Simulation summary

Pt2Mo-type Ni2V, +1.6% biaxial strain in the (010) plane by GGA-PBEsol (remark: without LO-TO splitting) → top optical phonon 271 cm⁻¹
Li3NbO4 (I4/mmm, #139) by r²SCAN (remark: without LO-TO splitting) → top optical phonon 697 cm⁻¹